Ti-Ta-Ru compound TiTa2Ru (space group I4/mmm)
functional: PET-MAD-S 1.6 (machine-learned potential)
elastic stiffness constant C44: 103.7 GPa
VRH Poisson's ratio: 0.276
polycrystalline longitudinal elastic wave velocity vl: 4.784 km/s
transverse elastic wave velocity in the polycrystal: 2.661 km/s
Debye characteristic temperature from elastic data: 346.9 K

Hf-Au-Al compound HfAuAl (space group F-43m)
functional: PBEsol
G_Hill: 62.67 GPa
Young's modulus (Voigt–Reuss–Hill average): 162.8 GPa
elastic stiffness constant C11: 199.5 GPa
elastic stiffness constant C12: 102.2 GPa
elastic stiffness constant C44: 74.23 GPa

BaPtIn3 (space group I4mm)
functional: r²SCAN
V/N: 27.0 A^3/atom

Si2CGe (space group P3m1), (0001)-plane biaxial strain: +0.8%
functional: PET-OMat-S (machine-learned potential)
strain-induced change in total energy: 0.915 meV/atom
avg. in-plane stress (+ = tension): 1.204 GPa

SnCdHg3S5 (space group R3m)
functional: r²SCAN
formation energy: -0.32 eV atom⁻¹

europium iron germanide EuFeGe3 (space group I4mm)
functional: PBEsol
average DOS within approximately ±0.2 eV of the Fermi level: 1.329 states/eV per atom
spin polarisation near the Fermi level: 59.86 %
G_Hill: 46.01 GPa
Young's modulus (Voigt–Reuss–Hill average): 119.3 GPa
elastic stiffness constant C11: 156.5 GPa
elastic stiffness constant C12: 66.52 GPa

CaScCu2Al2 (space group P-3m1)
functional: HSE12
elastic stiffness constant C33: 95.03 GPa
elastic stiffness constant C44: 29.70 GPa
VRH Poisson's ratio: 0.216
polycrystalline longitudinal elastic wave velocity vl: 5.641 km/s
transverse elastic wave velocity in the polycrystal: 3.393 km/s
Debye characteristic temperature from elastic data: 414.4 K

In3AlN3As (space group P3m1)
functional: HSE06
remark: without LO-TO splitting
top zone-centre optical mode: 705 cm⁻¹

indium gallium aluminum antimonide InGaAl2Sb4 (space group Pmm2)
functional: PET-MAD-S 1.6 (machine-learned potential)
bulk modulus K: 48 GPa

Mg-Ti-Mo compound MgTi2Mo (space group P4/mmm)
functional: N12
lowest zone-centre optic mode frequency (negative when imaginary): 116.0 cm⁻¹

AgMgAsS4 (space group I-4)
functional: r²SCAN
remark: doubtful
conduction-band effective mass: 0.67 m0

Cd3HgSb4P4 (space group R3m)
functional: HISS
V/N: 23.4 A^3/atom